First-principles data

compound	symmetry	case	functional	remark	result
C	Fd-3m	interstitial C next to interstitial C, charge -1, spin 1/2, about C1 symmetry, nucleus: C with 3 C at 1.36 to 1.43 Å, part of the defect, 2.21 Å from the atom with the most spin	DFT-HSE06	-	isotropic ¹³C hyperfine coupling a 163 MHz; axial ¹³C hyperfine coupling b (A∥ = a + 2b) 32.1 MHz; net spin on the atom (in its Voronoi cell) 0.275 electrons; net s spin on the atom (in its PAW sphere) 0.027 electrons; net p spin on the atom (in its PAW sphere) 0.176 electrons
4H-carborundum	-	N_{i}–N_{i} complex, 4H polytype, charge +1, spin 1/2, about C1 symmetry, nucleus: C with 4 Si at 1.79 to 1.91 Å, 2.79 Å from the atom with the most spin	PBEsol on HSE06 geometries	this charge is never the stable one	isotropic ¹³C hyperfine coupling a 21.8 MHz; axial ¹³C hyperfine coupling b (A∥ = a + 2b) 3.37 MHz; net spin on the atom (in its Voronoi cell) 0.032 electrons